Simulation summary

Crystal & Symmetry & System & Method & Remark & Result \\
\hline
Ag2 Li3 & P4/mmm & (110) surface, thickness t = 6.7 Å & PBEsol & - & average nearest-neighbor distance 2.661 angstrom; film thickness t from the outermost nuclear positions 4.920 angstrom; minimum atomic pair distance r$_{min}$ 2.541 angstrom \\
S1 Se3 W2 & P2/m & two-dimensional (2D) nanosheet, 1-layer slab & rev-vdW-DF2 & - & calculated energy gap 1.7 eV \\
CsKSiF6 & F-43m & - & LDA & - & formation energy -3.4 eV per atom \\
HgTe & P3221 & (10-10) surface, 5.2 Å film & PBEsol & - & surface energy per unit area 0.4 J m-2 \\
HfSiO4 & P21 & B substituting for Si (site 1 of 2), 1 in 4 & PBEsol & - & lattice parameter a 7.795 angstrom; unit-cell parameter b 7.616 angstrom; cell parameter along the c axis 7.623 angstrom; mean distance between the dopant and its 4 nearest neighbours 1.460 angstrom; ΔV$_{atom}$/V$_{atom}$ -9.426 % \\
Sb2 Se1 Te2 & - & two-dimensional (2D) nanosheet, with +0.75% equibiaxial strain applied in the sheet plane & HSE06 & - & calculated widest gap in the density of states around E$_{F}$ 1.097 eV; calculated energy separation between the highest filled and lowest empty states 1.097 eV \\
NiAs-type CrTe & P63/mmc & (11-20) surface, 10.1 Å film & HSE06 & doubtful: this k-mesh is coarse for a metal & E$_{vac}$ − E$_{F}$ 4.2 eV \\
NiCu & C2/m & - & PBEsol & - & lattice parameter a 8.200 angstrom; unit-cell parameter b 2.476 angstrom; cell parameter along the c axis 4.310 angstrom; volumetric mass density 9.421 g/cc; average nearest-neighbor distance 2.440 angstrom; conventional unit-cell parameter β 99.97 degrees \\
Au3Cu2BiIn2Sn & P3m1 & - & PET-OMAD-S (machine-learned potential) & doubtful: the cell and its end members may not have kept one structure & mixing enthalpy with respect to P3m1 Au$_{3}$Bi$_{3}$In$_{2}$Sn and P3m1 Au$_{3}$Cu$_{3}$In$_{2}$Sn 13.04 meV/atom \\
Co2 Ge1 & Pnma & (010) surface, thickness t = 3.8 Å & PBEsol & - & E$_{vac}$ − E$_{F}$ 4.6 eV \\
S2 Se2 Sn1 Zr1 & Pm & neutral vacant Se site (Va$_{\mathrm{Se}}$) (next to 2 Sn and 1 Zr), periodic cell with 24 atoms & LDA & - & average DOS within approximately ±0.4 eV of the Fermi level 0.182 states/eV per atom \\
L12 Pt$_{3}$Ni & Pm$\bar{3}$m & neutral Pt-on-Ni antisite defect (Pt$_{\mathrm{Ni}}$), 32-atom simulation cell, Pt-rich chemical potentials & r2SCAN & doubtful: it includes the strain energy of another functional's geometry & ΔE$_{f}$ 0.0 eV \\
KCu3O2 & R-3m & neutral Cu vacancy, 24-atom cell, from the pure elements & PBEsol & - & ΔE$_{f}$ -0.3 eV \\
Ge1 Si5 & I$\bar{4}$m2 & As replacing Si (As$_{\mathrm{Si}}$) (site 1 of 3), 1 in every 25 substituted & PBEsol & - & lattice parameter a 3.873 angstrom; cell parameter along the c axis 16.46 angstrom; mean distance between the dopant and its 4 nearest neighbours 2.454 angstrom; ΔV$_{atom}$/V$_{atom}$ 0.112 % \\
Ni2 Pt1 & Immm & neutral Pt-on-Ni antisite defect (Pt$_{\mathrm{Ni}}$), periodic cell with 27 atoms & PBEsol & doubtful & total spin magnetic moment of the cell 15.85 μB \\
Ag2Mg4Ga2Se7S & Pm & - & PBEsol & - & cell volume per atom 25 Å³ per atom \\